Computed values

Crystal & System & Method & Remark & Result \\
\hline
the reaction AlH3Br* → AlH3* + Br* on Mo(110) & - & harmonic transition-state theory on optB88-vdW//rev-vdW-DF2 & the same calculation in rev-vdW-DF2 missed its lab check on barriers; a bond is so stretched that an adsorbate may be little more than its pieces; no saddle, as the path falls straight to the products; further bonds break past the saddle & log₁₀ of the forward rate constant k_f (s⁻¹) at 200 °C 11.7; log₁₀ of the forward rate constant k_f (s⁻¹) at 300 °C 11.9; log₁₀ of the forward rate constant k_f (s⁻¹) at 400 °C 12.1 \\
reaction C2H4* → 2 CH2* on Al-terminated γ-TiAl(110) & - & harmonic transition-state theory on r²SCAN+rVV10//rev-vdW-DF2 & the same calculation in rev-vdW-DF2 missed its lab check on barriers; the slab's lower magnetic state isn't used & log₁₀ of the forward rate constant k_f (s⁻¹) at 200 °C 3.1; log₁₀ of the forward rate constant k_f (s⁻¹) at 300 °C 4.9; log₁₀ of the forward rate constant k_f (s⁻¹) at 400 °C 6.1; log10 of the backward rate constant in site⁻¹ s⁻¹ at 300 °C and unit coverages -6.3; log10 of the reactive sticking coefficient at 300 °C -8.6 \\
the reaction CH3C(CH)CHC(C)CH2* + O* → CH3C(C)CHC(C)CH2* + OH* on Ru(10-15) & - & harmonic transition-state theory on r²SCAN+rVV10//rev-vdW-DF2 & the same calculation in rev-vdW-DF2 missed its lab check on barriers; a much lower path may exist & log10 of the forward reaction rate per site in s⁻¹ at unit coverages and 200 °C -6.9; log10 of the forward reaction rate per site in s⁻¹ at unit coverages and 300 °C -3.4; log10 of the forward reaction rate per site in s⁻¹ at unit coverages and 400 °C -1.0; log10 of the backward rate constant in site⁻¹ s⁻¹ at 300 °C and unit coverages -9.8 \\
surface reaction IrO(CH₂CHCH₂)_ads → Ir(CH₂CHCH₂)_ads + O_ads on single-crystal Ir(211) & - & harmonic transition-state theory on rev-vdW-DF2 & this method missed its lab check on barriers; the barrier may be too low, as DFT didn't follow the whole path & log₁₀ of the forward rate constant k_f (s⁻¹) at 200 °C 8.5; log₁₀ of the forward rate constant k_f (s⁻¹) at 300 °C 9.4; log₁₀ of the forward rate constant k_f (s⁻¹) at 400 °C 10.0; log10 of the backward rate constant in site⁻¹ s⁻¹ at 300 °C and unit coverages 3.1 \\
reaction Mo((CH3)3CN)2(N(CH3)2)2* → Mo(CH3C(CH2)(CH3)N)((CH3)3CN)(N(CH3)2)2* + H* on Si-terminated tetragonal MoSi2(112) & - & harmonic transition-state theory on RPBE//rev-vdW-DF2 & - & log₁₀ of the forward rate constant k_f (s⁻¹) at 200 °C -5.0; log₁₀ of the forward rate constant k_f (s⁻¹) at 300 °C -1.9; log₁₀ of the forward rate constant k_f (s⁻¹) at 400 °C 0.2; log10 of the backward rate constant in site⁻¹ s⁻¹ at 300 °C and unit coverages -7.2; log10 of the reactive sticking coefficient at 300 °C -25.4 \\
CCHCHCHC* → CHCHC* + CHC* on Rh(211) & - & harmonic transition-state theory on r²SCAN+rVV10//rev-vdW-DF2 & the same calculation in rev-vdW-DF2 missed its lab check on barriers; the slab's lower magnetic state isn't used & log₁₀ of the forward rate constant k_f (s⁻¹) at 200 °C 1.6; log₁₀ of the forward rate constant k_f (s⁻¹) at 300 °C 3.7; log₁₀ of the forward rate constant k_f (s⁻¹) at 400 °C 5.1; log10 of the backward rate constant in site⁻¹ s⁻¹ at 300 °C and unit coverages 0.5 \\
the reaction MoO* → Mo* + O* on Mo/N-terminated β-Mo2N(001) & - & harmonic transition-state theory on optB88-vdW//rev-vdW-DF2 & the same calculation in rev-vdW-DF2 missed its lab check on barriers; the saddle has no imaginary mode on a rigid slab & log₁₀ of the forward rate constant k_f (s⁻¹) at 200 °C 1.2; log₁₀ of the forward rate constant k_f (s⁻¹) at 300 °C 3.3; log₁₀ of the forward rate constant k_f (s⁻¹) at 400 °C 4.8; log10 of the backward rate constant in site⁻¹ s⁻¹ at 300 °C and unit coverages 9.4 \\
bond scission of adsorbed CH₃N(CH₂)CH₃ that gives N(CH₃)₂* and CH₂* on the Al-terminated (110) surface of Al₃Ta & - & harmonic transition-state theory on RPBE//rev-vdW-DF2 & - & log₁₀ of the forward rate constant k_f (s⁻¹) at 200 °C -1.3; log₁₀ of the forward rate constant k_f (s⁻¹) at 300 °C 1.4; log₁₀ of the forward rate constant k_f (s⁻¹) at 400 °C 3.3; log10 of the backward rate constant in site⁻¹ s⁻¹ at 300 °C and unit coverages -3.2 \\
HI* + O* → OH* + I* on the mixed aluminum–scandium-terminated (111) surface of Al₃Sc & - & harmonic transition-state theory on r²SCAN+rVV10//rev-vdW-DF2 & the same calculation in rev-vdW-DF2 missed its lab check on barriers & log10 of the forward reaction rate per site in s⁻¹ at unit coverages and 200 °C 10.4; log10 of the forward reaction rate per site in s⁻¹ at unit coverages and 300 °C 10.6; log10 of the forward reaction rate per site in s⁻¹ at unit coverages and 400 °C 10.8; log10 of the backward rate constant in site⁻¹ s⁻¹ at 300 °C and unit coverages 4.7 \\
reaction of Ni(tmeda)Cl₂* with Al(CH₃)₃* to form Ni(tmeda)Cl* and Al(CH₃)₃Cl* on Al/Ni-terminated NiAl(110) & tmeda: tetramethylethylenediamine & harmonic transition-state theory on rev-vdW-DF2 & this method missed its lab check on barriers; close to its periodic image, so may depend on the cell's size; the path may rise further; only an estimate, as no saddle converged; further bonds break past the saddle & log10 of the forward reaction rate per site in s⁻¹ at unit coverages and 200 °C 8.8; log10 of the forward reaction rate per site in s⁻¹ at unit coverages and 300 °C 9.3; log10 of the forward reaction rate per site in s⁻¹ at unit coverages and 400 °C 9.7; log10 of the backward rate constant in site⁻¹ s⁻¹ at 300 °C and unit coverages 3.3 \\
the reaction AlH3(N(CH3)3)* → AlH2(N(CH3)3)* + H* on W(110) & - & harmonic transition-state theory on RPBE//rev-vdW-DF2 & it probably has a faster way to split & log₁₀ of the forward rate constant k_f (s⁻¹) at 200 °C 12.3; log₁₀ of the forward rate constant k_f (s⁻¹) at 300 °C 12.5; log₁₀ of the forward rate constant k_f (s⁻¹) at 400 °C 12.6; log10 of the backward rate constant in site⁻¹ s⁻¹ at 300 °C and unit coverages 10.8; log10 of the reactive sticking coefficient at 300 °C 0.0 \\